Task: estimate the optB88-vdW result for Ca substituting for K (site 3 of 3) in K3NaZn2Sn2 (Pm) (1 in 12) (remark: doubtful: it includes the strain energy of another functional's geometry).
Answer: substitution energy -0.05 eV

Q: What does HSE give for niobium-site calcium (Ca_Nb) in trigonal lithium metaniobate (1 in 8) (remark: doubtful: it includes the strain energy of another functional's geometry)?
A: The substitution energy is 8.05 eV.

Task: estimate the r²SCAN result for oxygen-site silicon (Si_O) (6-fold site) in T′-lanthanum copper oxide (1 in 20) (remark: doubtful: the cell's symmetry or starting geometry may have kept it from a lower structure).
Answer: substitution energy 3.69 eV

Q: What does PET-OMat-S (machine-learned potential) give for strontium-site barium (Ba_Sr) in orthorhombic strontium tin oxide (Pnma, No. 62) (1 in 8)?
A: The substitution energy is 0.48 eV.

Task: estimate the DFT-LDA result for arsenic-site phosphorus (P_As) in yttrium palladium arsenide (YPdAs) (P4/nmm, No. 129) (1 in 8) (remark: doubtful: it includes the strain energy of another functional's geometry).
Answer: substitution energy -0.16 eV

Task: estimate the r2SCAN+D4 result for selenium-site bromine (Br_Se) in CdAl2S3Se (P1, No. 1) (1 in 5) (remark: doubtful: it includes the strain energy of another functional's geometry).
Answer: substitution energy 1.78 eV

Q: What does HSE give for calcium-site tantalum (Ta_Ca) in calcium copper oxide (CaCu2O3) (Pmmn, No. 59) (1 in 8)?
A: The substitution energy is -2.55 eV.

Q: What does PET-OMat-S+D3(BJ) (machine-learned potential) give for indium-site lead (Pb_In) (site 1 of 4) in ordered InSe0.75S0.25 (R3m, No. 160) (1 in 16)?
A: The substitution energy is 1.08 eV.

Task: estimate the r2SCAN+SOC result for gold-site cadmium (Cd_Au) in CaPdAu intermetallic (C2/m, No. 12) (1 in 12) (remark: doubtful: it includes the strain energy of another functional's geometry).
Answer: substitution energy 0.53 eV

Task: estimate the DFT-LDA result for nitrogen-site oxygen (O_N) (site 2 of 3) in SrZnC2N4 (P2_1/m, No. 11) (1 in 16) (remark: doubtful: it includes the strain energy of another functional's geometry).
Answer: substitution energy -0.76 eV

Q: What does PET-OMat-S (machine-learned potential) give for Zr substituting for Au in Au (Fm-3m) (1 in 27)?
A: The substitution energy is -1.77 eV.

Q: What does GGA-PBEsol give for Ag substituting for Ta in TaSi2 (P3212) (1 in 9)?
A: The substitution energy is 3.74 eV.